Calculated properties

## GeS2 glass, reaction Ge-S + H2S → Ge-SH + H-S of one molecule with one Ge-S bond, precursor state, intact molecule beside a representative 2.22 Å bond in a 106° Ge–S–Ge bridge, target Ge bound to 4 S, departing S to 2 Ge
r2SCAN+rVV10 results
remark: a learned potential made the glass
distance from the attacked Ge to the leaving S: 2.22 Å
distance from the attacked Ge to the molecule's S: 3.71 Å
distance from the molecule's S to the transferred H: 1.35 Å
distance from the leaving S to the transferred H: 4.28 Å